First-principles data

Compound, Space group, Case, Theory, Remark, Eb (positive if bound) [eV]
Mo, Im-3m, "interstitial H paired with W substituting for Mo, 108-site supercell, 4.80 Å apart, sharing no host neighbours, H beside 4 Mo", DFT-r2SCAN, not checked against measurements, 0.003
Ru, P63/mmc, "Mo-F complex (substitutional Mo and off-center substitutional F on two Ru sites), 96-site supercell, 3.20 Å apart, on lattice sites 2.65 Å apart, sharing no host neighbours, F beside 3 Ru", DFT-r2SCAN, "this method missed its lab check on indium's pairs in Cu and Ag; may include binding to the vacancy beside F; the interaction reaches far, so further shells and periodic images may matter", 0.011
Al, Fm-3m, "Cu-S complex (substitutional Cu and off-center substitutional S on two Al sites), 108-site supercell, 3.86 Å apart, on lattice sites 3.99 Å apart, sharing 2 host neighbours, S beside 3 Al", PBEsol on rescaled r2SCAN geometries, the same calculation in r2SCAN missed its lab check on indium's pairs in Cu and Ag; may include binding to the vacancy beside S; may not be converged with the k-mesh, 0.002
Cu, Fm-3m, "Al-W complex formed by replacing two Cu atoms with one Al and one W, 108-site supercell, 4.42 Å apart, on lattice sites 4.37 Å apart, sharing 2 host neighbours", DFT-r2SCAN, this method missed its lab check on indium's pairs in Cu and Ag, 0.041
Rh, Fm-3m, "H-O pair (interstitial H and interstitial O), 108-site supercell, 2.20 Å apart, sharing no host neighbours, H beside 3 Rh, O beside 4 Rh", RPBE on rescaled r2SCAN geometries, not checked against measurements, -0.086
Ir, Fm-3m, "Al-F complex (substitutional Al and off-center substitutional F on two Ir sites), 108-site supercell, 1.81 Å apart, on lattice sites 2.72 Å apart, sharing no host neighbours, F beside 2 Ir", DFT-r2SCAN, this method missed its lab check on indium's pairs in Cu and Ag; may include binding to the vacancy beside F, 1.007